Relaxed structures from a DFT study of interstitial N at the Si core of the Frank partial of vacancy type in SiC (P63mc)

They can include metastable forms and reference structures, such as a clean host or a free molecule. Learned potentials proposed many of the starting structures, and made any amorphous part.

The defect in the dipole's cell (C360NSi360, charge -1), relaxed in r2SCAN:
721
Lattice="15.9459 -19.0004 0.0069 16.0182 19.0004 0.1043 0 0 12.3107" pbc="T T T"
Si 19.474 -8.431 0.045
C 14.193 -6.491 0.045
C 21.253 -8.994 0.05
Si 24.799 -8.032 0.067
C 19.479 -6.544 0.062
Si 15.979 -5.93 0.059
Si 21.236 -5.86 0.067
C 16.023 -4.06 0.087
C 21.247 -3.996 0.079
C 10.706 -3.712 0.061
Si 17.787 -3.437 0.087
Si 12.545 -3.338 0.091
Si 22.987 -3.304 0.074
C 17.853 -1.566 0.109
Si 16.116 -0.934 0.128
Si 21.328 -0.906 0.093
C 16.089 0.931 0.147
C 21.155 0.913 0.102
Si 19.466 1.553 0.114
C 8.985 2.866 0.114
C 14.277 3.413 0.142
C 19.467 3.426 0.111
Si 10.727 3.75 0.143
Si 21.233 3.987 0.097
Si 16.016 4.06 0.124
C 10.686 5.609 0.109
Si 7.12 5.751 0.064
C 21.269 5.85 0.091
C 16.002 5.934 0.106
Si 12.454 6.38 0.109
Si 17.764 6.574 0.097
C 7.129 7.658 0.064
C 12.467 8.258 0.092
C 17.765 8.466 0.084
Si 10.66 8.69 0.085
Si 15.99 9.081 0.085
C 10.664 10.57 0.07
C 12.683 -1.512 0.166
Si 10.974 -0.87 0.221
Si 14.364 1.552 0.178
C 11.034 0.919 0.278
Si 9.216 1.024 0.389
Si 6.357 0.228 1.224
C 7.998 -3.324 1.408
Si 4.461 -2.309 1.425
C 4.499 -0.359 1.353
Si 0.812 0.323 1.441
C 16.8 -16.752 1.483
C 18.626 -14.198 1.525
C 13.24 -14.041 1.519
Si 15.037 -13.489 1.525
Si 20.412 -13.515 1.549
C 15.046 -11.57 1.548
C 9.73 -11.112 1.527
Si 13.287 -10.827 1.542
C 7.945 -8.397 1.508
Si 11.513 -8.154 1.542
C 6.166 -5.68 1.481
Si 7.97 -5.231 1.466
C 2.635 -2.904 1.456
C 6.352 2.286 1.48
Si 2.675 2.879 1.477
C 20.405 -11.585 1.574
Si 18.611 -10.993 1.562
C 18.599 -9.094 1.578
C 13.266 -8.934 1.556
C 23.925 -8.741 1.604
Si 16.831 -8.455 1.574
Si 22.119 -8.299 1.594
C 16.842 -6.566 1.595
C 22.117 -6.434 1.605
C 11.517 -6.271 1.556
Si 18.608 -5.933 1.603
Si 13.337 -5.835 1.586
Si 23.866 -5.703 1.606
C 18.639 -4.062 1.622
C 13.393 -3.985 1.625
C 23.842 -3.89 1.608
Si 15.177 -3.418 1.631
Si 20.39 -3.4 1.621
Si 9.816 -3.014 1.603
Si 25.489 -2.955 1.609
C 29.123 -2.935 1.593
C 20.467 -1.542 1.633
Si 24.201 -1.089 1.615
Si 18.711 -0.935 1.646
C 30.935 -0.307 1.562
C 25.263 0.454 1.632
Si 27.209 0.515 1.608
Si 22.128 1.502 1.552
C 27.38 2.51 1.609
Si 29.2 3.02 1.607
Si 8.036 3.31 1.628
C 22.076 3.36 1.63
Si 23.877 3.75 1.623
Si 18.623 4.06 1.647
C 8.03 5.221 1.615
C 23.934 5.615 1.628
C 18.632 5.936 1.636
Si 25.752 5.984 1.622
Si 9.776 6.103 1.64
Si 15.12 6.54 1.643
Si 20.411 6.505 1.628
C 9.798 7.987 1.626
Si 7.983 8.382 1.605
C 15.12 8.427 1.628
C 20.415 8.388 1.619
Si 23.994 8.709 1.619
Si 13.327 8.949 1.627
Si 18.654 9.076 1.62
C 13.318 10.848 1.612
C 18.642 10.974 1.608
Si 11.508 11.313 1.609
Si 22.203 11.407 1.605
Si 16.859 11.633 1.608
C 11.494 13.228 1.604
C 16.845 13.554 1.594
Si 13.22 14.093 1.597
Si 18.642 14.171 1.585
Si 14.985 16.754 1.576
C 15.266 -1.553 1.67
Si 13.541 -0.915 1.702
C 13.552 0.927 1.732
C 18.637 0.927 1.658
Si 16.92 1.564 1.679
C 11.67 3.323 1.693
C 16.875 3.442 1.663
Si 13.4 3.993 1.679
C 13.366 5.845 1.651
C 9.945 -1.181 1.789
Si 11.817 1.508 1.791
C 8.76 -0.072 2.038
C 7.282 -0.565 2.609
Si 7.181 -2.515 2.902
Si 3.576 0.305 2.927
C 14.077 -16.687 3.031
Si 15.896 -16.094 3.03
Si 8.846 -7.859 3.046
C 8.832 -5.957 3.022
Si 5.314 -4.952 3.013
C 5.348 -3.007 2.974
C 1.737 -0.325 2.971
C 3.596 2.238 3.007
Si 5.409 2.909 3.029
C 15.928 -14.167 3.058
Si 17.723 -13.552 3.068
Si 12.39 -13.302 3.062
C 17.723 -11.633 3.095
C 12.386 -11.387 3.078
Si 15.948 -10.966 3.09
Si 21.267 -10.88 3.121
Si 10.636 -10.581 3.069
C 15.937 -9.071 3.107
C 21.253 -8.993 3.128
C 10.6 -8.687 3.075
Si 14.179 -8.368 3.101
Si 19.474 -8.43 3.123
Si 24.799 -8.028 3.145
C 14.194 -6.489 3.123
C 19.479 -6.543 3.14
C 24.801 -6.159 3.146
Si 15.98 -5.929 3.137
Si 21.236 -5.857 3.145
Si 10.659 -5.577 3.094
C 10.706 -3.712 3.138
Si 22.992 -3.306 3.148
Si 28.185 -2.327 3.135
C 23.134 -1.432 3.133
C 28.197 -0.275 3.099
Si 30.03 0.353 3.104
C 21.23 0.932 3.144
C 5.388 4.874 3.08
Si 7.12 5.751 3.142
C 7.13 7.659 3.141
C 10.663 10.572 3.148
C 21.305 10.84 3.146
C 15.975 10.983 3.15
Si 14.175 11.558 3.148
Si 19.54 11.582 3.144
C 14.152 13.497 3.137
C 19.531 13.503 3.127
Si 15.933 14.188 3.131
C 15.916 16.116 3.117
Si 17.737 16.75 3.099
Si 26.518 -5.233 3.152
C 16.026 -4.059 3.165
C 21.248 -3.994 3.156
Si 17.791 -3.434 3.166
Si 12.545 -3.338 3.168
C 26.493 -3.301 3.152
C 17.862 -1.561 3.19
C 12.683 -1.512 3.244
Si 16.123 -0.934 3.208
Si 21.347 -0.905 3.161
C 16.106 0.932 3.23
Si 19.499 1.556 3.167
C 8.985 2.866 3.192
C 24.708 3.04 3.169
Si 26.571 3.316 3.154
C 14.282 3.412 3.221
C 19.47 3.427 3.184
Si 10.727 3.75 3.221
Si 21.232 3.988 3.166
Si 16.02 4.059 3.203
C 26.607 5.237 3.16
C 10.686 5.609 3.186
C 21.269 5.849 3.166
C 16.004 5.933 3.184
Si 23.074 6.309 3.158
Si 12.454 6.381 3.186
Si 17.766 6.572 3.175
C 23.077 8.19 3.158
C 12.467 8.259 3.17
C 17.766 8.464 3.162
Si 10.659 8.691 3.163
Si 21.322 8.947 3.156
Si 15.99 9.081 3.163
Si 10.974 -0.87 3.298
Si 24.72 1.2 3.309
Si 14.374 1.552 3.259
C 11.033 0.919 3.356
Si 9.215 1.024 3.466
Si 6.357 0.228 4.302
C 4.499 -0.358 4.432
Si 7.97 -5.231 4.543
C 7.998 -3.323 4.485
C 2.635 -2.903 4.535
Si 4.461 -2.308 4.504
Si 0.816 0.324 4.527
C 16.803 -16.75 4.564
C 18.627 -14.197 4.603
C 13.259 -14.022 4.596
Si 15.049 -13.478 4.602
Si 20.412 -13.514 4.627
C 15.051 -11.562 4.625
C 9.728 -11.113 4.605
Si 18.612 -10.992 4.64
Si 13.289 -10.825 4.62
C 13.267 -8.932 4.634
C 7.945 -8.396 4.585
Si 11.513 -8.154 4.619
C 11.517 -6.27 4.633
C 6.165 -5.68 4.559
C 25.684 0.333 4.649
C 6.352 2.286 4.558
Si 2.677 2.881 4.556
C 20.406 -11.585 4.652
C 18.6 -9.093 4.656
C 23.925 -8.74 4.681
Si 16.831 -8.454 4.652
Si 22.119 -8.298 4.672
C 16.843 -6.565 4.673
C 22.117 -6.432 4.682
Si 18.61 -5.931 4.681
Si 13.337 -5.834 4.663
Si 23.867 -5.694 4.684
C 18.645 -4.058 4.7
C 13.393 -3.985 4.703
C 23.84 -3.881 4.688
Si 15.178 -3.418 4.709
Si 20.399 -3.393 4.699
Si 9.815 -3.015 4.681
Si 25.46 -2.903 4.686
C 29.13 -2.934 4.675
C 15.267 -1.554 4.746
C 20.488 -1.528 4.716
Si 24.155 -0.972 4.684
Si 18.728 -0.932 4.727
C 30.941 -0.304 4.656
Si 27.454 0.503 4.664
C 18.697 0.936 4.746
N 23.491 0.864 4.696
Si 21.939 1.533 4.728
C 27.445 2.54 4.684
Si 29.238 3.046 4.683
Si 8.036 3.311 4.705
C 16.883 3.441 4.743
C 22.06 3.361 4.717
Si 23.869 3.758 4.694
Si 18.631 4.055 4.73
C 8.03 5.222 4.693
C 23.928 5.615 4.696
C 13.366 5.845 4.728
C 18.635 5.932 4.716
Si 25.75 5.984 4.699
Si 9.776 6.104 4.718
Si 15.12 6.54 4.721
Si 20.413 6.502 4.707
C 9.798 7.987 4.703
Si 7.983 8.382 4.683
C 15.12 8.427 4.705
C 20.416 8.386 4.697
Si 23.993 8.711 4.696
Si 13.327 8.949 4.705
Si 18.655 9.075 4.698
C 13.318 10.848 4.69
C 18.643 10.974 4.685
Si 11.509 11.314 4.685
Si 22.203 11.408 4.683
Si 16.859 11.633 4.685
C 11.498 13.23 4.678
C 16.845 13.555 4.672
Si 13.222 14.094 4.676
Si 18.642 14.171 4.663
Si 14.991 16.757 4.659
Si 13.541 -0.916 4.779
C 13.553 0.927 4.807
Si 16.951 1.564 4.759
C 11.671 3.323 4.77
Si 13.401 3.994 4.756
C 9.944 -1.181 4.867
Si 11.817 1.508 4.868
C 8.759 -0.072 5.116
C 7.282 -0.565 5.687
Si 7.181 -2.515 5.98
Si 3.576 0.305 6.008
Si 24.76 1.204 6
C 14.078 -16.687 6.117
Si 15.896 -16.093 6.113
C 15.928 -14.167 6.137
Si 17.723 -13.552 6.147
Si 12.391 -13.3 6.137
Si 10.636 -10.58 6.146
Si 8.846 -7.859 6.123
C 8.832 -5.957 6.1
Si 5.314 -4.952 6.091
C 5.348 -3.007 6.052
C 1.738 -0.324 6.056
C 3.596 2.239 6.087
Si 5.409 2.909 6.107
C 17.723 -11.633 6.173
C 12.386 -11.387 6.155
Si 15.948 -10.966 6.169
Si 21.267 -10.88 6.199
C 15.938 -9.071 6.186
C 21.253 -8.993 6.206
C 10.6 -8.686 6.152
Si 14.179 -8.367 6.179
Si 19.474 -8.43 6.201
Si 24.799 -8.028 6.221
C 14.194 -6.489 6.2
C 19.479 -6.543 6.218
C 24.802 -6.159 6.222
Si 15.98 -5.929 6.214
Si 21.236 -5.858 6.222
Si 10.659 -5.577 6.172
Si 26.519 -5.235 6.218
C 16.026 -4.059 6.242
C 21.249 -3.994 6.236
C 10.706 -3.712 6.216
Si 17.791 -3.434 6.242
Si 12.544 -3.338 6.245
Si 22.993 -3.309 6.23
C 26.494 -3.302 6.217
Si 28.186 -2.328 6.217
C 23.138 -1.438 6.248
C 28.196 -0.274 6.232
Si 30.031 0.354 6.218
C 24.712 3.038 6.211
Si 26.577 3.321 6.222
C 5.388 4.874 6.159
C 26.609 5.239 6.235
Si 7.12 5.751 6.219
Si 23.075 6.311 6.235
C 7.13 7.659 6.219
C 23.077 8.191 6.234
C 12.467 8.259 6.247
C 17.766 8.464 6.239
Si 10.659 8.691 6.24
Si 21.322 8.948 6.234
Si 15.99 9.081 6.241
C 10.663 10.572 6.224
C 21.305 10.84 6.223
C 15.975 10.983 6.227
Si 14.175 11.558 6.226
Si 19.54 11.583 6.221
C 14.152 13.496 6.217
C 19.531 13.504 6.205
Si 15.933 14.188 6.211
C 15.916 16.116 6.199
Si 17.737 16.75 6.18
C 17.863 -1.561 6.263
C 12.682 -1.513 6.32
Si 16.124 -0.934 6.282
Si 21.355 -0.909 6.269
C 16.108 0.931 6.298
C 21.265 0.932 6.337
Si 14.376 1.552 6.331
Si 19.517 1.555 6.315
C 8.984 2.866 6.269
C 14.282 3.412 6.297
C 19.476 3.426 6.275
Si 10.727 3.75 6.298
Si 21.237 3.987 6.27
Si 16.021 4.059 6.28
C 10.686 5.609 6.264
C 21.271 5.847 6.25
C 16.004 5.933 6.261
Si 12.454 6.381 6.263
Si 17.766 6.572 6.253
Si 10.974 -0.87 6.375
C 11.033 0.918 6.431
Si 9.215 1.024 6.543
Si 6.357 0.228 7.381
C 4.5 -0.359 7.511
C 16.8 -16.752 7.646
C 6.166 -5.68 7.636
Si 7.97 -5.231 7.621
C 7.998 -3.324 7.563
C 2.635 -2.904 7.614
Si 4.461 -2.309 7.582
Si 0.813 0.323 7.613
C 6.352 2.286 7.636
Si 2.675 2.879 7.636
C 18.626 -14.198 7.682
C 13.242 -14.04 7.673
Si 15.039 -13.488 7.679
Si 20.412 -13.515 7.705
C 15.046 -11.569 7.702
C 20.405 -11.585 7.73
C 9.731 -11.111 7.683
Si 18.612 -10.993 7.719
Si 13.287 -10.826 7.698
C 18.599 -9.094 7.734
C 13.266 -8.933 7.711
Si 16.831 -8.455 7.731
C 7.945 -8.397 7.662
Si 22.119 -8.3 7.749
Si 11.513 -8.154 7.697
C 11.517 -6.271 7.711
Si 13.337 -5.835 7.741
C 25.28 0.445 7.672
Si 27.222 0.517 7.727
Si 18.642 14.171 7.741
Si 14.986 16.754 7.741
C 23.926 -8.741 7.758
C 16.842 -6.566 7.751
C 22.117 -6.434 7.76
Si 18.609 -5.933 7.758
Si 23.867 -5.705 7.763
C 18.64 -4.062 7.778
C 13.393 -3.985 7.78
C 23.844 -3.892 7.769
Si 15.177 -3.418 7.785
Si 20.392 -3.399 7.777
Si 9.816 -3.015 7.758
Si 25.493 -2.964 7.764
C 29.123 -2.936 7.758
C 15.266 -1.554 7.821
C 20.472 -1.54 7.797
Si 24.212 -1.101 7.752
Si 18.715 -0.936 7.807
C 30.937 -0.307 7.75
C 18.656 0.928 7.83
Si 16.93 1.564 7.836
C 27.383 2.513 7.759
Si 29.203 3.022 7.759
Si 8.036 3.311 7.783
C 11.67 3.324 7.847
C 16.878 3.442 7.821
C 22.085 3.358 7.809
Si 23.884 3.759 7.765
Si 13.4 3.993 7.832
Si 18.627 4.058 7.812
C 8.03 5.221 7.77
C 23.937 5.619 7.762
C 13.366 5.845 7.805
C 18.633 5.934 7.794
Si 25.755 5.987 7.778
Si 9.776 6.104 7.795
Si 15.12 6.54 7.798
Si 20.412 6.504 7.787
C 9.798 7.987 7.78
Si 7.983 8.382 7.76
C 15.12 8.427 7.782
C 20.415 8.388 7.774
Si 23.994 8.71 7.774
Si 13.327 8.948 7.782
Si 18.654 9.075 7.775
C 13.318 10.848 7.767
C 18.642 10.974 7.763
Si 11.508 11.312 7.761
Si 22.203 11.408 7.761
Si 16.859 11.633 7.763
C 11.494 13.228 7.754
C 16.845 13.554 7.751
Si 13.22 14.093 7.755
C 9.945 -1.181 7.944
Si 13.54 -0.915 7.854
C 13.551 0.927 7.88
Si 11.816 1.508 7.942
Si 22.141 1.509 7.949
C 8.759 -0.072 8.193
C 7.283 -0.565 8.764
C 5.349 -3.008 9.13
Si 7.182 -2.516 9.057
C 1.736 -0.327 9.135
Si 3.575 0.304 9.087
C 14.051 -16.694 9.192
Si 15.882 -16.1 9.189
C 15.92 -14.173 9.214
Si 17.718 -13.555 9.224
Si 12.383 -13.306 9.216
C 12.386 -11.39 9.233
Si 15.945 -10.97 9.246
Si 10.637 -10.581 9.225
C 10.6 -8.686 9.23
Si 8.846 -7.86 9.201
C 8.831 -5.958 9.178
Si 10.659 -5.578 9.249
Si 5.315 -4.953 9.168
Si 24.427 1.259 9.187
C 3.595 2.237 9.165
Si 5.409 2.909 9.185
C 5.388 4.873 9.237
C 17.721 -11.636 9.251
Si 21.267 -10.881 9.277
C 15.936 -9.074 9.263
C 21.253 -8.994 9.284
Si 14.178 -8.369 9.257
Si 19.474 -8.431 9.278
Si 24.799 -8.033 9.301
C 14.193 -6.491 9.278
C 19.479 -6.544 9.295
C 24.801 -6.165 9.303
Si 15.979 -5.93 9.292
Si 21.236 -5.86 9.299
Si 26.52 -5.254 9.303
C 16.023 -4.06 9.32
C 21.248 -3.996 9.312
C 10.706 -3.712 9.293
Si 17.787 -3.437 9.32
Si 12.544 -3.338 9.323
Si 22.988 -3.307 9.304
C 26.492 -3.327 9.304
Si 28.16 -2.331 9.292
C 17.854 -1.566 9.342
C 23.139 -1.409 9.306
Si 21.334 -0.908 9.341
C 28.066 -0.274 9.282
Si 29.969 0.353 9.28
C 8.985 2.866 9.347
C 24.7 3.084 9.3
Si 26.542 3.307 9.306
C 19.472 3.425 9.348
Si 21.237 3.985 9.345
C 26.605 5.236 9.313
C 10.686 5.609 9.341
Si 7.12 5.751 9.297
C 21.27 5.848 9.325
C 16.002 5.934 9.338
Si 23.076 6.306 9.311
Si 12.454 6.38 9.341
Si 17.765 6.573 9.331
C 7.129 7.658 9.297
C 23.078 8.188 9.31
C 12.467 8.258 9.324
C 17.765 8.465 9.317
Si 10.66 8.69 9.317
Si 21.323 8.947 9.311
Si 15.99 9.081 9.318
C 10.664 10.57 9.302
C 21.306 10.84 9.301
C 15.974 10.983 9.305
Si 14.174 11.557 9.304
Si 19.54 11.582 9.299
C 14.151 13.495 9.295
C 19.532 13.503 9.282
Si 15.932 14.187 9.289
C 15.913 16.114 9.278
Si 17.736 16.748 9.258
C 12.683 -1.512 9.397
Si 16.117 -0.934 9.36
C 16.091 0.931 9.375
C 21.187 0.915 9.402
Si 14.366 1.552 9.408
Si 19.483 1.552 9.376
C 14.278 3.413 9.374
Si 10.727 3.75 9.375
Si 16.017 4.06 9.358
Si 10.974 -0.87 9.452
C 11.033 0.919 9.508
Si 9.216 1.024 9.62
Si 6.359 0.227 10.458
C 7.999 -3.324 10.64
C 4.502 -0.36 10.587
C 16.792 -16.755 10.72
C 7.944 -8.399 10.74
C 6.166 -5.681 10.714
Si 7.97 -5.231 10.699
C 2.636 -2.906 10.691
Si 4.462 -2.309 10.659
Si 0.797 0.321 10.683
C 6.353 2.285 10.714
Si 2.671 2.877 10.712
C 18.623 -14.2 10.759
C 13.237 -14.043 10.751
Si 15.034 -13.492 10.757
Si 20.41 -13.516 10.783
C 15.044 -11.572 10.78
C 20.404 -11.586 10.807
C 9.731 -11.112 10.76
Si 18.61 -10.994 10.796
Si 13.286 -10.828 10.776
C 18.599 -9.095 10.812
C 13.266 -8.935 10.789
C 23.925 -8.744 10.837
Si 16.83 -8.456 10.808
Si 22.119 -8.3 10.827
Si 11.513 -8.155 10.775
C 16.841 -6.568 10.828
C 22.116 -6.434 10.838
C 11.517 -6.271 10.789
Si 18.607 -5.935 10.836
Si 13.336 -5.835 10.819
Si 23.865 -5.701 10.84
C 23.838 -3.884 10.844
Si 9.816 -3.014 10.836
Si 25.486 -2.954 10.842
C 29.114 -2.932 10.831
Si 24.201 -1.078 10.838
C 30.901 -0.309 10.813
C 25.227 0.477 10.804
Si 27.16 0.522 10.82
C 27.368 2.511 10.84
Si 29.187 3.018 10.839
C 8.031 5.221 10.848
C 23.931 5.625 10.85
Si 7.983 8.38 10.838
C 13.319 10.845 10.845
C 18.643 10.974 10.841
Si 11.51 11.308 10.841
Si 22.204 11.407 10.838
Si 16.859 11.633 10.841
C 11.496 13.221 10.835
C 16.846 13.553 10.828
Si 13.218 14.092 10.832
Si 18.642 14.17 10.818
Si 14.976 16.753 10.814
C 18.638 -4.065 10.855
C 13.392 -3.985 10.858
Si 15.176 -3.418 10.863
Si 20.389 -3.404 10.854
C 15.263 -1.554 10.9
C 20.465 -1.549 10.87
Si 13.539 -0.915 10.933
Si 18.708 -0.935 10.881
C 18.626 0.927 10.897
Si 22.121 1.491 10.935
Si 16.913 1.564 10.911
Si 8.037 3.31 10.861
C 11.669 3.324 10.925
C 16.874 3.443 10.897
C 22.074 3.357 10.877
Si 23.869 3.766 10.852
Si 13.398 3.994 10.91
Si 18.624 4.059 10.885
C 13.366 5.845 10.883
C 18.632 5.936 10.87
Si 25.752 5.984 10.856
Si 9.777 6.103 10.873
Si 15.12 6.54 10.876
Si 20.412 6.505 10.862
C 9.798 7.986 10.858
C 15.121 8.426 10.86
C 20.416 8.389 10.852
Si 23.994 8.707 10.852
Si 13.327 8.947 10.86
Si 18.655 9.076 10.853
C 9.946 -1.181 11.022
C 13.548 0.927 10.96
Si 11.814 1.509 11.022
C 8.761 -0.072 11.271
C 7.284 -0.565 11.842
Si 7.182 -2.516 12.135
Si 5.315 -4.953 12.246
C 5.349 -3.008 12.207
C 1.736 -0.327 12.203
Si 3.575 0.304 12.159
C 3.595 2.237 12.24
C 14.05 -16.695 12.267
Si 15.881 -16.1 12.265
C 15.919 -14.174 12.292
Si 17.717 -13.555 12.301
Si 12.381 -13.307 12.294
C 17.72 -11.636 12.328
C 12.385 -11.391 12.311
Si 15.944 -10.97 12.323
Si 10.636 -10.581 12.302
C 15.936 -9.074 12.34
C 10.6 -8.687 12.308
Si 14.178 -8.369 12.334
Si 8.846 -7.86 12.279
C 8.831 -5.958 12.255
Si 10.659 -5.577 12.327
Si 5.409 2.909 12.262
C 5.388 4.873 12.313
C 15.913 16.114 12.349
Si 17.735 16.748 12.332
Si 21.267 -10.881 12.354
C 24.8 -6.165 12.377
Si 26.519 -5.252 12.38
C 26.49 -3.326 12.378
Si 28.157 -2.33 12.37
C 23.135 -1.406 12.382
C 28.059 -0.274 12.36
Si 29.966 0.353 12.355
Si 24.374 1.258 12.396
C 24.694 3.082 12.388
Si 26.535 3.301 12.383
C 26.603 5.233 12.393
Si 23.076 6.305 12.395
C 23.078 8.188 12.392
Si 21.323 8.947 12.389
C 21.306 10.84 12.379
C 15.974 10.983 12.383
Si 14.174 11.557 12.381
Si 19.54 11.582 12.377
C 14.151 13.495 12.37
C 19.532 13.503 12.36
Si 15.932 14.187 12.364
